According to PBE+U, FeSbOF6 [Cc] has a density of 3.55 g/cm³. According to HSE06, NaTl2VS4 (sodium thallium vanadium sulfide) [I-42m] has a calculated band gap of 2.51 eV.